isolated Ni adatom on Cu(111) under 3% biaxial tensile strain; r²SCAN+rVV10 (remark: not checked against measurements); adatom migration barrier for hopping in the most favourable direction 0.058 eV